Simulation summary

formula & system & method & remark & result \\
\hline
an O vacancy with added S near the interface of amorphous HfO2 on amorphous InGa3Zn2O8 & 0.7 Å into the amorphous InGa3Zn2O8 from interface 1 & HISS & one site in one model; a metastable level in HSE06; includes a wider rearrangement of the stack; its depth differs with its charge; the same calculation in HSE06 missed its lab check & (+3/+2) charge transition level above the VBM of amorphous InGa$_{3}$Zn$_{2}$O$_{8}$ 2.70 eV \\
an O vacancy with added N near the interface of amorphous Al2O3 on amorphous InGa3Zn2O8 & 2.6 Å into the amorphous InGa3Zn2O8 from interface 1 & TASK & one site in one model; the glass itself may hold the carrier; includes a wider rearrangement of the stack; the same calculation in HSE06 missed its lab check & (+2/+1) charge transition level above the VBM of amorphous InGa$_{3}$Zn$_{2}$O$_{8}$ 0.57 eV \\